We ran r²SCAN+rVV10 on PbBi2HgTe4 (space group P3m1, #156) and found that its ΔHf is -0.26 eV atom⁻¹.
When BaThO3 (space group Imma) is calculated with r2SCAN meta-GGA, the ΔHf is -3.62 eV atom⁻¹.
When LiNdSb2 (space group P4/nmm, #129) is calculated with r²SCAN+rVV10, the ΔHf is -1.01 eV atom⁻¹.
When Sr3WO4F4 (space group I-42m, #121) is calculated with r2SCAN meta-GGA, the ΔHf is -3.53 eV atom⁻¹.
We ran r²SCAN+rVV10 on CsTlBi2S4 (space group Pm, #6) and found that its ΔHf is -0.71 eV atom⁻¹.
We ran r2SCAN meta-GGA on Ba3BN2I3 (space group Pmm2) and found that its ΔHf is -1.52 eV atom⁻¹.
When BPO4 (space group P21/c) is calculated with r²SCAN+rVV10, the ΔHf is -2.47 eV atom⁻¹.
We ran r2SCAN meta-GGA on CsTaTe3 (space group P63/mmc, #194) and found that its ΔHf is -0.75 eV atom⁻¹.
We ran r2SCAN meta-GGA on LaTc2P2 (space group I4/mmm, #139) and found that its ΔHf is -1.03 eV atom⁻¹.
When ZrGe2O6 (space group C2, #5) is calculated with r2SCAN meta-GGA, the ΔHf is -2.31 eV atom⁻¹.
We ran r2SCAN meta-GGA on Ga3SbO7 (space group R3c) and found that its ΔHf is -1.86 eV atom⁻¹.
When NaAlSe2 (space group Fdd2, #43) is calculated with r²SCAN+rVV10, the ΔHf is -1.21 eV atom⁻¹.